DFT results

crystal	system	theory	remark	(0 0 1) in-plane migration barrier [eV]
moly disulfide (MoS2)	He interstitial migration, bulk 2H, charge state 0	RPA+ on HSE06's orbitals	The program warned of gap_may_close; this method missed its lab check	0.90